{"compound": "molybdenum (211) surface, bare before adsorption, with 1.0 × 10¹⁴ N atoms/cm² adsorbed", "system": "0.97 nm² cell", "method": "RPBE//r2SCAN+rVV10", "remark": "r2SCAN+rVV10 missed its lab check on level shifts; r2SCAN+rVV10's magnetism here may be an artefact", "work function [eV]": 4.02, "Φ(modified) − Φ(unmodified) [eV]": 0.09}
{"compound": "tetragonal MoSi2", "space_group": "I4/mmm, no. 139", "system": "freestanding (101) thin film (t = 1.19 nm), 12 atomic layers, both faces Si-terminated and cut 0.99 Å above the next Mo layer, with 7.4 N atoms/nm² adsorbed in an ordered layer on the top face", "method": "PBEsol on rescaled r2SCAN geometries", "remark": "this method missed its lab check on elements' work functions; partly reconstructed from the ideal cut", "(Φ_top + Φ_bottom)/2 [eV]": 4.95}
{"compound": "H* on Al/Cu-terminated η2-CuAl(001) (b < c < a)", "system": "1.23 nm² cell", "method": "rev-vdW-DF2", "remark": "the surface itself rearranges", "work function at an adsorbate density of 20.3 nm⁻² [eV]": 5.25, "average net Bader charge on each adsorbate at 20.3 nm^-2 [e]": -0.61}
{"compound": "an adlayer of Al(CH3) on Ir(100)", "system": "1.19 nm² cell", "method": "rev-vdW-DF2", "remark": "lies above a mixture of thinner and denser layers in rev-vdW-DF2", "work function at an adsorbate density of 3.4 nm⁻² [eV]": 5.21, "average net Bader charge on each adsorbate at 3.4 nm^-2 [e]": 1.36, "work function at an adsorbate density of 5.0 nm⁻² [eV]": 5.13, "average net Bader charge on each adsorbate at 5.0 nm^-2 [e]": 1.36}
{"compound": "hexagonal Ti", "space_group": "P63/mmc, no. 194", "system": "freestanding (0001) thin film (t = 1.16 nm), 5 atomic layers", "method": "RPBE on rescaled r2SCAN geometries", "remark": "this method missed its lab check on elements' work functions", "work function [eV]": 4.00}
{"compound": "niobium (110) surface, bare before adsorption, with 3.3 × 10¹⁴ Br atoms/cm² adsorbed", "system": "0.92 nm² cell", "method": "r2SCAN+rVV10", "remark": "this method missed its lab check on level shifts", "work function [eV]": 4.25, "Φ(modified) − Φ(unmodified) [eV]": -0.44}
{"compound": "Co", "space_group": "P63/mmc", "system": "free-standing 1.19 nm thick (0001) film, 6 atomic layers, with 9.6 N atoms/nm² adsorbed in an ordered layer on the top face", "method": "RPBE on rescaled PBEsol geometries", "remark": "this method missed its lab check on elements' work functions", "(Φ_top + Φ_bottom)/2 [eV]": 5.34}
{"compound": "layer of adsorbed OH on aluminum-terminated NiAl (100)", "system": "1.0 nm² cell", "method": "rev-vdW-DF2", "remark": "the surface itself rearranges", "work function at an adsorbate density of 13.1 nm⁻² [eV]": 3.90, "average net Bader charge on each adsorbate at 13.1 nm^-2 [e]": -0.87, "work function at an adsorbate density of 17.1 nm⁻² [eV]": 3.28, "average net Bader charge on each adsorbate at 17.1 nm^-2 [e]": -0.88}